[r2SCAN+rVV10] SrIrAl (space group P4/nmm): mean atomic volume = 24.4 Å3/atom